DFT results

HSE predicts that Si on a lattice site in diamond (carbon) has a minimum Si–C interatomic distance in charge state 0 of 1.73 Å and a Si displacement from the ideal lattice site, charge state 0 of 0.00 Å.